DFT results

When Ir4SeO7 (space group P1) (middle pair) is calculated with r²SCAN, the d_min(Se–Se) is 2.956 angstrom.
We ran r²SCAN+rVV10 on trigonal Ge3Bi10Se2Te21 (space group P3) (large pair separation) and found that its d_min(Se–Se) is 6.191 angstrom.
We ran r²SCAN on Pd7SeTe8 (space group Cm) (far pair) and found that its d_min(Se–Se) is 5.311 angstrom.